DFT results

We ran r2SCAN with HSE06 band edges on substitutional iridium on the silicon site in 4H-SiC (site 2b, first coordination shell 4 × C, average site–C distance 1.89 Å) (remark: a charge may not be stable) and found that its lowest stable charge is -2 e. We ran r2SCAN with HSE06 band edges on substitutional arsenic on the aluminum site in Al7ScN8 (space group Cm) (ordered-alloy cell, site 2a, N coordination number 4, mean interatomic distance to these N atoms 1.91 Å) (remark: a charge may not be stable; a further charge may be stable) and found that its lowest stable charge is -4 e. When S on O's site in α-quartz SiO2 (space group P3221) is calculated with HSE06 hybrid DFT (remark: a charge may not be stable; the carriers may be the host's own), the lowest stable charge is -2 e. We ran HSE06 hybrid DFT on substitutional manganese on the tantalum site in B-Ta2O5 (remark: this method missed its lab check) and found that its lowest stable charge is -3 e. When a molybdenum interstitial defect in α-SnO is calculated with HSE06 hybrid DFT (remark: a lower state may be missing; this method missed its lab check), the lowest stable charge is 0.00 e. When Fe on W's site in 2H-WSe2 (space group P63/mmc) is calculated with r2SCAN+rVV10 with HSE06 band edges (remark: a further charge may be stable; a charge may not be stable; this method missed its lab check), the lowest stable charge is -3 e. We ran HSE06 hybrid DFT on substitutional lithium on the gallium site in GaInZnO4 (space group R3m) and found that its lowest stable charge is -2 e. When Ta on Cu's site in Cu2O (space group Pn-3m) is calculated with r2SCAN with HSE06 band edges (remark: a charge may not be stable; a further charge may be stable), the lowest stable charge is -2 e. We ran r2SCAN with HSE06 band edges on substitutional tungsten on the aluminum site in Al7BN8 (space group Cm) (alloy with ordered site occupancy, 4b crystallographic site with 4 adjacent nitrogen atoms, 1.90 Å away on average) (remark: the carriers may be the host's own; a charge may not be stable) and found that its lowest stable charge is -2 e. When a tantalum interstitial defect in diamond-cubic Ge is calculated with DD-RSH-CAM (remark: a lower state may be missing; this method missed its lab check), the lowest stable charge is 0.00 e. We ran DD-RSH-CAM on substitutional carbon on the zirconium site in ZrHfO4 (space group Cmmm) (remark: a further charge may be stable) and found that its lowest stable charge is -2 e. When a chromium interstitial defect in zinc-blende AlP is calculated with r2SCAN with HSE06 band edges (remark: a lower state may be missing; a further charge may be stable), the lowest stable charge is 0.00 e.